With GGA-PBEsol, we obtain for the Ni-Al compound Ni3Al4 (C2/m) a bulk modulus K of 153 GPa.
With MACE-MPA-0 (machine-learned potential), we obtain for titanium vanadium cobalt nitride (TiVCo6N2) (Fm-3m) a bulk modulus K of 239 GPa.
With PET-MAD-S 1.6 (machine-learned potential), we obtain for In2TeSe (P4/mmm) a bulk modulus K of 46 GPa.
With PET-OMat-S (machine-learned potential), we obtain for Li2CuMoWO8 (P1) a bulk modulus K of 79 GPa.
With PET-MAD-S 1.6 (machine-learned potential), we obtain for Al6P3Sb2As (C2) a bulk modulus K of 65 GPa.
With PET-OMAD-S (machine-learned potential), we obtain for Sn2GeSeTe2 (P3m1) a bulk modulus K of 38 GPa.
Calculations on ScGaF6 (R-3) with LDA yield a bulk modulus K of 27 GPa.
Calculations on indium gallium aluminum phosphide (InGaAl4P6) (P3m1) with LDA yield a bulk modulus K of 85 GPa.
With optB88-vdW, we obtain for HfCl4 (P2/c) a bulk modulus K of 18 GPa.
Calculations on scandium aluminum nitride (Sc3AlN4) (Pm-3m) with PET-OMAD-S (machine-learned potential) yield a bulk modulus K of 214 GPa.
Calculations on InGaAlAs3 (P3m1) with PET-OMat-S (machine-learned potential) yield a bulk modulus K of 57 GPa.
With GGA-PBEsol, we obtain for the Al-Cu compound Al3Cu (Pm-3m) a bulk modulus K of 101 GPa.
With PET-OMat-S (machine-learned potential), we obtain for CeFeCoP2 (I-4m2) a bulk modulus K of 111 GPa.
Calculations on Ga2AlSbAs2 (Cm) with PET-OMAD-S (machine-learned potential) yield a bulk modulus K of 59 GPa.
Calculations on tin lead oxide (Sn2PbO4) (P4_2/mbc) with GGA-PBEsol yield a bulk modulus K of 47 GPa.
Calculations on Hf3SeS5 (P31m) with PET-OMat-S+D3(BJ) (machine-learned potential) yield a bulk modulus K of 37 GPa.